DFT results

Nb2CSn MAX phase, Sn-site Sb, 25% Sb | r²SCAN | density of electronic states g(E) within roughly 0.4 eV on either side of the Fermi level 0.469 states/eV per atom
hexagonal Sn (tin) (space group P63/mmc, #194), substitutional P impurity (site 1 of 2), 3.12% P | TPSS | density of electronic states g(E) within roughly 0.4 eV on either side of the Fermi level 0.153 states/eV per atom